First-principles data

PBEsol gives Cu2CdGeSeS3 (space group Cm, #8) (Cm atomic arrangement with 50% mixed pairs) an energy relative to the Cm order with 67% unlike pairs of 19.96 meV/atom.
HSE06 gives Li2HgSiSSe3 (space group P1, #1) (P1 atomic arrangement with 67% mixed pairs) an energy relative to the Cm order with 67% unlike pairs of 1.217 meV/atom.